| crystal | symmetry | system | theory | result |
|---|---|---|---|---|
| scandium titanium silicide (ScTiSi) | P4/nmm, no. 129 | - | r2SCAN | lattice constant a 3.892 Å; lattice constant c 7.207 Å |
| magnesium copper antimonide (MgCuSb) | Cmc21, no. 36 | - | r2SCAN | lattice constant a 4.338 Å; lattice constant b 7.514 Å; lattice constant c 7.182 Å |
| MnFeGa12 | Amm2 | - | r2SCAN | lattice constant a 8.945 Å; lattice constant b 7.387 Å; lattice constant c 6.493 Å |
| CsB2TaO6 | Pmn21 | Nb substituting for Ta, 1 in 4 | r2SCAN | lattice constant a 7.600 Å; lattice constant b 3.928 Å; lattice constant c 9.824 Å; mean distance from the doped site to its 6 nearest neighbours 1.982 Å; change in volume per atom 0.282 % |
| Pd-Bi compound Pd2Bi | Cmc21, no. 36 | - | r2SCAN | lattice constant a 3.514 Å; lattice constant b 18.21 Å; lattice constant c 7.137 Å; density 12.27 g/cm³; mean distance to the nearest neighbour 2.754 Å; shortest distance between two atoms 2.718 Å |
| M'-YbTaO4 | - | - | r2SCAN | lattice constant a 5.050 Å; lattice constant b 5.407 Å; lattice constant c 5.228 Å; density 9.779 g/cm³; mean distance to the nearest neighbour 1.968 Å; β of the conventional cell 96.00 ° |
| chalcopyrite CuGaSe2 | I-42d, no. 122 | Cd incorporated on the Cu sublattice, site fraction 1/10 | r2SCAN | lattice constant a 5.654 Å; lattice constant c 11.23 Å; mean distance from the doped site to its 4 nearest neighbours 2.634 Å; change in volume per atom 2.868 % |
| AuCuIn | I4mm | - | r2SCAN | lattice constant a 3.464 Å; lattice constant c 8.538 Å |
| Co-Au-Cu-Sn compound CoAuCuSn3 | P-3m1, no. 164 | Pd incorporated on the Cu sublattice, site fraction 1/6 | r2SCAN | lattice constant a 4.088 Å; lattice constant c 15.92 Å; mean distance from the doped site to its 8 nearest neighbours 2.717 Å; change in volume per atom 0.537 % |
| HfS3 | P21/m | V substituting for Hf, 1 in 8 | r²SCAN+D3(BJ) | lattice constant a 5.068 Å; lattice constant b 3.564 Å; lattice constant c 8.970 Å; mean distance from the doped site to its 8 nearest neighbours 2.509 Å; change in volume per atom -1.446 % |
| MgHg2SSe2 | Cmc21, no. 36 | In incorporated on the Hg sublattice, site fraction 1/12 | r2SCAN | lattice constant a 12.82 Å; lattice constant b 7.386 Å; lattice constant c 6.937 Å; mean distance from the doped site to its 4 nearest neighbours 2.603 Å; change in volume per atom 0.908 % |
| NiAs-type AlAs | - | S incorporated on the As sublattice, dopant: S, 16.7% | r2SCAN | lattice constant a 3.708 Å; lattice constant c 6.005 Å; mean distance from the doped site to its 6 nearest neighbours 2.621 Å; change in volume per atom -0.999 % |
| Ru-Rh-Al compound RuRh4Al5 | P4/mmm, no. 123 | - | r2SCAN | lattice constant a 2.981 Å; lattice constant c 14.86 Å |
| Y4CNSe2 | P2/m, no. 10 | S incorporated on the N sublattice, site fraction 1/4 | r2SCAN | lattice constant a 6.510 Å; lattice constant b 3.758 Å; lattice constant c 6.880 Å; mean distance from the doped site to its 6 nearest neighbours 2.715 Å; change in volume per atom 2.438 % |
| LuSeO3F | P21/m, no. 11 | - | HSE06 | lattice constant a 4.329 Å; lattice constant b 6.915 Å; lattice constant c 6.500 Å; density 5.499 g/cm³; mean distance to the nearest neighbour 1.842 Å; β of the conventional cell 95.00 ° |
| Hf-Au-Zn compound Hf4AuZn3 | Pmm2, no. 25 | Sc incorporated on the Hf sublattice (next to 2 Au, 6 Hf and 5 Zn), site fraction 1/16 | r2SCAN | lattice constant a 3.307 Å; lattice constant b 4.166 Å; lattice constant c 10.76 Å; mean distance from the doped site to its 13 nearest neighbours 3.084 Å; change in volume per atom 0.197 % |
| ordered Si0.5Ge0.5 | Pnnm, no. 58 | P incorporated on the Ge sublattice, site fraction 1/16 | r2SCAN | lattice constant a 5.526 Å; lattice constant b 7.816 Å; lattice constant c 3.906 Å; mean distance from the doped site to its 4 nearest neighbours 2.363 Å; change in volume per atom -1.051 % |
| Sr2IrAuC | P4/mmm | Ca substituting for Sr, 1 in 12 | r2SCAN | lattice constant a 5.459 Å; lattice constant c 3.832 Å; mean distance from the doped site to its 2 nearest neighbours 2.622 Å; change in volume per atom -1.132 % |
| Ca3SiO | Imma | Br substituting for Si, 1 in 6 | r2SCAN | lattice constant a 6.668 Å; lattice constant b 9.408 Å; lattice constant c 6.799 Å; change in volume per atom 2.805 % |
| Y3Ru2Au | P4/mmm | Li substituting for Au, 1 in 4 | r2SCAN | lattice constant a 3.419 Å; lattice constant c 10.68 Å; mean distance from the doped site to its 14 nearest neighbours 3.280 Å; change in volume per atom 0.438 % |
| lithium strontium zinc fluoride (LiSrZnF6) | P312, no. 149 | - | r2SCAN | lattice constant a 5.133 Å; lattice constant c 5.235 Å; density 3.808 g/cm³; mean distance to the nearest neighbour 1.999 Å; shortest distance between two atoms 1.937 Å |
| potassium copper niobium selenide (KCu2NbSe4) | Cm, no. 8 | - | HSE06 | lattice constant a 11.47 Å; lattice constant b 15.66 Å; lattice constant c 10.06 Å |
| ZnPI | P21/m, no. 11 | - | rev-vdW-DF2 | lattice constant a 4.105 Å; lattice constant b 3.791 Å; density 4.550 g/cm³; mean distance to the nearest neighbour 2.444 Å; mean distance from P to its 4 nearest neighbours 2.355 Å |
| Mg-Cu-Ga compound Mg4CuGa | I422, no. 97 | - | r2SCAN | lattice constant a 6.612 Å; lattice constant c 5.180 Å |